Calculated properties

When the band of the bend of OH bonded to two Hf (the 3rd highest in wavenumber of 3 such; one mode per cell) at the reacting site after the step O-H* + HfCl4 → O-HfCl3* + HCl on OH-covered monoclinic HfO2(-111) (2.3 terminal OH nm⁻², 2.3 bridging OH nm⁻²) (A_cell = 1.3 nm²) is calculated with r2SCAN+rVV10 (remark: not checked against measurements; the product may have lower forms), the IR band intensity per simulation cell (electric field along the surface normal) is 71 km/mol.